{"compound": "ZnInGaO4", "space_group": "R3m", "system": "interstitial Fe", "method": "DD-RSH-CAM", "remark": "a lower state may be missing; the guest may have taken a host atom's site; less sure for a partly filled d or f shell; the host's gap may be too wide; this method missed its lab check", "ε(+3/+2) − Ev [eV]": 3.41, "Ec − ε(+3/+2) [eV]": 1.05}